Computed values

sinoite (N₂OSi₂), fluorine incorporated on the oxygen sublattice next to aluminum incorporated on the silicon sublattice, charge 0, C1 symmetry, atom: the defect's F, with 1 Si and 1 Al as neighbours by r2SCAN → angle at the fluorine atom between its bonds to Si and Al 149 degrees